Calculated properties

A pair made of boron substituting for silicon and the copper interstitial in alpha-quartz SiO2 (charge -1, spin 1/2, about C2 symmetry, nucleus: O with 2 Si at 1.60 to 1.71 Å, 2.57 Å from the atom with the most spin, mean of 2 alike) was studied in r²SCAN on HSE06 geometries (remark: this charge is never the stable one), where its ¹⁷O quadrupolar coupling constant CQ equals -4.31 MHz and its atomic spin population (Voronoi partitioning) equals 0.154 electrons.